Computed values

Calculations on a two-dimensional structure of BiAsSeTe<sub>2</sub> [#160] (1 layer) with LDA (remark: doubtful) yield a CBM depth below vacuum of 4.58 eV.